Simulation summary

When the (10-10) surface of Au7Cu2 (P-62m) (13.3 Å film) is calculated with vdW-DF-cx, the work function is 5.23 eV. When Ba2Pd6AlB (No. 12) is calculated with N12, the density of states within about 0.4 eV of the Fermi level is 0.431 states/eV per atom. When Sc5Al3 (No. 139) is calculated with r2SCAN+rVV10, the density of states within about 0.2 eV of the Fermi level is 0.857 states/eV per atom. When a (0001)-oriented film of calcium (thickness ≈ 13 Å, Sr substituted for the outermost Ca) is calculated with r2SCAN, the work function is 3.07 eV. When neutral interstitial H in HfWRuC (No. 187) (simulation box of 32 atoms) is calculated with r2SCAN+rVV10, the density of states within about 0.4 eV of the Fermi level is 0.469 states/eV per atom. We ran r2SCAN on a neutral Ca vacancy in ordered RbSr0.5Ca0.5As (No. 115) (simulation box of 24 atoms) and found that its net spin moment of the cell is 2 μB and its largest spin moment on one atom is 0.314 μB. When neutral Al on the P site in ordered AlP0.25As0.75 (No. 121) (simulation box of 64 atoms) is calculated with WC, the net spin moment of the cell is 1.999 μB and the largest spin moment on one atom is 0.185 μB. When a neutral Pd vacancy (site 2 of 4) in HfPd9Bi2 (No. 123) (24-atom simulation cell, with respect to the elemental phases) is calculated with PBEsol, the formation energy is 0.64 eV. When a two-dimensional crystal of MnNb2S6 (No. 12) (1L) is calculated with rVV10 (remark: not the ground state), the formation energy is -0.88 eV/atom. We ran r2SCAN-L on the (001) surface of CaPd4Ge2 (P42/mnm) (7.7 Å film) (remark: doubtful: it includes the strain energy of another functional's geometry) and found that its surface energy is 1.24 J/m2. We ran r2SCAN on substitutional N on the O site (site 1 of 2) in Nb4O5 (No. 137) (10% N-doped) and found that its lattice constant a is 6.651 Å, its lattice constant c is 4.808 Å, its mean distance from the doped site to its 4 nearest neighbours is 2.121 Å and its change in volume per atom is -0.343 %. When substitutional Zr on the Nb site in tin niobate (No. 15) (25% Zr-doped) is calculated with r2SCAN, the net spin moment of the cell is 1 μB and the largest spin moment on one atom is 0.155 μB. When Zr4GaC2 (No. 63) is calculated with r2SCAN, the density of states within about 0.4 eV of the Fermi level is 0.469 states/eV per atom. We ran PBEsol+SOC on Li3SmBi2 (P-3m1) and found that its magnetic moment is 0.91 μB/atom. We ran HSE06 on the KMnTe2(100) surface (No. 119) (6.4 Å thick layer) (remark: doubtful: it includes the strain energy of another functional's geometry) and found that its surface energy is 0.40 J/m2. As measured, undoped AgAlO2 (β, cristobalite type) has a band gap of 2.95 eV. When substitutional Au on the Al site in 2H delafossite silver aluminate (1-in-8 replacement) is calculated with r2SCAN+rVV10, the theoretical widest gap near the Fermi level is 0.629 eV and the theoretical gap between filled and empty levels is 0.000 eV. When neutral Ir on the In site in La3IrIn3Sn2 (No. 157) (simulation box of 27 atoms) is calculated with PBEsol, the density of states within about 0.4 eV of the Fermi level is 0.483 states/eV per atom. When AuInSb (F-43m) is calculated with WC, the lowest optical phonon at the zone centre (negative if imaginary) is 97.70 cm⁻¹. We ran PBEsol on the IrAl6Si2(10-10) surface (No. 189) (17.3 Å thick layer) and found that its surface energy is 1.05 J/m2. When substitutional Pt on the Fe site in Cr6MnFe (No. 123) (1-in-4 replacement) is calculated with r2SCAN (remark: doubtful: the cells may be in different spin or electronic states, so their differences needn't come from the stated change), the density of states within about 0.4 eV of the Fermi level is 0.540 states/eV per atom, the spin polarisation near the Fermi level is 18.82 % and the net spin moment of the cell is 8.347 μB. We ran HSE06 on the CdVO3(100) surface (No. 62) (7.1 Å thick layer) and found that its mean distance to the nearest neighbour is 1.850 Å, its distance between the film's outermost nuclei is 5.284 Å and its shortest distance between two atoms is 1.671 Å. We ran PBEsol on neutral Ti on the Rh site in TiRhCo2 (No. 123) (32-atom simulation cell, with respect to the elemental phases) (remark: doubtful: the cells may be in different spin or electronic states, so their differences needn't come from the stated change) and found that its formation energy is 0.38 eV. We ran r2SCAN on the Au8AgIn2(001) surface (No. 71) (5.9 Å thick layer) (remark: doubtful) and found that its work function is 4.72 eV. We ran MACE-MPA-0 (machine-learned potential) on the Fe6Co(11-20) surface (No. 148) (5.2 Å thick layer) and found that its surface energy is 2.70 J/m2.